First-principles data

Calculations on As2NbTe3 (space group P-3m1, no. 164) with r2SCAN+rVV10 yield a theoretical density of 6.766 g/cc, a mean NN distance of 2.774 Å, a lattice constant a of 3.661 Å, a c of 26.45 Å and an average nearest-neighbor distance at the 3-coordinate Nb site of 2.805 Å.